- enargite Cu3AsS4, Se-on-As substitution, 1 in 4: r2SCAN+rVV10 ΔE_sub 1.66 eV